First-principles data

Ni<sub>7</sub>Sr<sub>9</sub>O<sub>21</sub> (space group R-3c); r2SCAN+U; formation energy from the elements -2.07 eV per atom
NbTi<sub>2</sub>BiK<sub>2</sub>O<sub>9</sub> (space group Pmm2); DFT (r2SCAN); ρ<sub>calc</sub> 5.36 g cm⁻³; E<sub>compound</sub> − E<sub>competing</sub> phases 4 meV per atom; E<sub>coh</sub> per atom 5.73 eV per atom
PtSe (space group R-3m), spin-orbit: if heavy; the Boltzmann equation for a metal (r2SCAN, scaled by Ziman's formula, with PBEsol's spin-orbit correction); r2SCAN Ziman electron-phonon resistivity at 77 K, SOC-corrected where applicable 3.82 micro-ohm cm
AlBe<sub>2</sub>CuTe<sub>4</sub> (space group I-4); DFT (r2SCAN); volume 24.9 Å³ per atom
WZrBa<sub>2</sub>O<sub>6</sub> (space group Fm-3m); DFT (r2SCAN); largest site-resolved magnetic moment 0.67 Bohr magnetons; saturation magnetisation μ_0M_s 0.00 T; absolute DOS spin polarization at E<sub>F</sub> 0.00 %; energy advantage of parallel spin alignment over the best alternative arrangement -101 meV per magnetic atom
La<sub>16</sub>As<sub>2</sub>O<sub>16</sub>Te<sub>3</sub>Se<sub>2</sub> (space group Immm); r2SCAN+rVV10; E<sub>compound</sub> − E<sub>competing</sub> phases 27 meV per atom
(110)-oriented SF<sub>7</sub>B surface (space group I-4); r2SCAN+rVV10; VBM depth below vacuum 9.58 eV
Lu3Se4 (space group R-3m); r2SCAN+rVV10; volume 25.1 Å³ per atom
LaAc3Si3 (space group R3c); HSEsol; volume 30.9 Å³ per atom
(001)-oriented Sc<sub>2</sub>YP<sub>2</sub>S surface (space group Immm); DFT-PBEsol; surface energy 0.78 J/m^2
PdZr<sub>2</sub>Th (space group Cmcm); DFT (r2SCAN); bulk modulus 90 GPa
Mg2CdAs2 (space group P-3m1); r2SCAN+rVV10; ρ<sub>calc</sub> 4.75 g cm⁻³; E<sub>compound</sub> − E<sub>competing</sub> phases 59 meV per atom; E<sub>coh</sub> per atom 2.73 eV per atom
(10-14)-oriented CdMgI<sub>4</sub> surface (space group P-3m1); r2SCAN+rVV10; surface energy 0.24 J/m^2
(001)-oriented AlLiS<sub>2</sub> surface (space group P-4m2); DFT (r2SCAN) (remark: may be polar); surface energy 1.48 J/m^2
TiTaRe2 (space group Fm-3m); DFT (r2SCAN); magnetic moment 0.00 μB/atom
HgTe<sub>4</sub> (space group P3<sub>1</sub>21), temperature: 300, bands: hse06, carriers: electrons, doping: 19; perturbation theory (r2SCAN); electronic dielectric constant supplied to AMSET 23.5